DFT results

[PBEsol] tetragonal KRh2P2 (#139): resistivity at 300 K of a square wire 8 nm wide = 28.3 μΩ cm
[PBEsol] cubic LiCa2Ga (#225): resistivity at 300 K of a square wire 8 nm wide = 99.9 μΩ cm, product of density and phonon-limited resistivity at 300 K = 173.6 μΩ cm g/cm³
[PBEsol] orthorhombic LiBaSrAu (#59): resistivity at 300 K of a square wire 8 nm wide = 48.1 μΩ cm
[PBEsol] LiMgHfH5 (P3m1): resistivity at 300 K of a square wire 8 nm wide = 26.3 μΩ cm
[PBEsol] tetragonal LaMgRhIn4 (#123): resistivity at 300 K of a square wire 8 nm wide = 28.5 μΩ cm
[PBEsol] hexagonal CoIrB2 (#187): resistivity at 300 K of a square wire 8 nm wide = 16.3 μΩ cm
[PBEsol] cubic LiCu2Si (#225): resistivity at 300 K of a square wire 8 nm wide = 15.9 μΩ cm
[PBEsol] cubic Na3Ir4Sb4 (#217): resistivity at 300 K of a square wire 8 nm wide = 83.3 μΩ cm
[PBEsol] hexagonal Mg6HgCd2 (#189): resistivity at 300 K of a square wire 8 nm wide = 20.1 μΩ cm
[PBEsol] Ta2AlC MAX phase (P63/mmc): resistivity at 300 K of a square wire 8 nm wide = 18.1 μΩ cm
[PBEsol] rhombohedral La2Ge2S (#166): resistivity at 300 K of a square wire 8 nm wide = 54.7 μΩ cm
[PBEsol] Li2CuSi2 (I41/amd): resistivity at 300 K of a square wire 8 nm wide = 25.6 μΩ cm
[PBEsol] Lu2RhIr (Fm-3m): resistivity at 300 K of a square wire 8 nm wide = 22.3 μΩ cm
[PBEsol] tetragonal LuNiZnIn4 (#123): resistivity at 300 K of a square wire 8 nm wide = 25.2 μΩ cm
[PBEsol] tetragonal SrAg2As2 (#139): resistivity at 300 K of a square wire 8 nm wide = 92.4 μΩ cm
[PBEsol] cubic NiAl2 (#225): resistivity at 300 K of a square wire 8 nm wide = 13.5 μΩ cm, product of density and phonon-limited resistivity at 300 K = 21.5 μΩ cm g/cm³
[PBEsol] tetragonal ZrTiAs (#139): resistivity at 300 K of a square wire 8 nm wide = 31.6 μΩ cm
[PBEsol] cubic Li2PdIn (#216): resistivity at 300 K of a square wire 8 nm wide = 20.0 μΩ cm
[PBEsol] tetragonal SrCu2Ge2 (#139): resistivity at 300 K of a square wire 8 nm wide = 17.3 μΩ cm
[PBEsol] Pt2TeSe (R3m): resistivity at 300 K of a square wire 8 nm wide = 23.7 μΩ cm
[PBEsol] rock salt HfC: resistivity at 300 K of a square wire 8 nm wide = 37.7 μΩ cm
[PBEsol] tetragonal CsRh2As2 (#139): resistivity at 300 K of a square wire 8 nm wide = 34.0 μΩ cm
[PBEsol] BaLaOs2N4 (P4/mmm): resistivity at 300 K of a square wire 8 nm wide = 9.3 μΩ cm
[PBEsol] tetragonal Zr2Ge2SbTe (#99): resistivity at 300 K of a square wire 8 nm wide = 50.0 μΩ cm
[PBEsol] Li2MgGa (F-43m): resistivity at 300 K of a square wire 8 nm wide = 23.0 μΩ cm
[PBEsol] beta-ZrSi (Cmcm): resistivity at 300 K of a square wire 8 nm wide = 33.2 μΩ cm
[PBEsol] orthorhombic ScRhPd4H4 (#65): resistivity at 300 K of a square wire 8 nm wide = 37.3 μΩ cm
[PBEsol] trigonal Ta2BSe2 (#164): resistivity at 300 K of a square wire 8 nm wide = 50.6 μΩ cm
[PBEsol] tetragonal Ta2Te (#129): resistivity at 300 K of a square wire 8 nm wide = 138.9 μΩ cm
[PBEsol] orthorhombic PaNi (#63): resistivity at 300 K of a square wire 8 nm wide = 28.0 μΩ cm
[PBEsol] YNiAl2 (Cmcm): resistivity at 300 K of a square wire 8 nm wide = 24.4 μΩ cm
[PBEsol] Zr2CS MAX phase: resistivity at 300 K of a square wire 8 nm wide = 35.9 μΩ cm